First-principles data

According to DSH, TaIrSi in F-43m (-3% uniaxial strain along [111]) has a calculated band gap of 1.19 eV.
At the GW (G₀W₀@HSE06) level, Cd4SSe3 in Pm (-0.8% biaxial strain in the (001) plane) shows a calculated band gap of 1.76 eV.
At the LC-ωPBE level, ordered In0.25Al0.75Sb0.25As0.75 in P3m1 shows a calculated band gap of 5.60 eV.
At the DFT-HSE06 level, BaAl2Zn2 in I4/mmm shows a calculated band gap of 0.00 eV.